Mn2VPO7 (space group #8); DFT (PBEsol); average distance d_avg from V to the 4 nearest atoms 1.763 Å; average distance d_avg from P to the 4 nearest atoms 1.549 Å